According to PBEsol, ordered Na₀.₂₅Li₀.₇₅I (Pm3̄m) has a me* of 0.29 m_e.
At the LDA level, silver aluminum telluride (I4̄2d) shows a me* of 0.10 m_e.
At the LDA level, B1 calcium telluride (under an applied pressure of 1 GPa) shows a me* of 0.29 m_e.
At the PBE+rVV10L level, berndtite (tin disulfide) (P3̄m1) shows a me* of 0.43 m_e.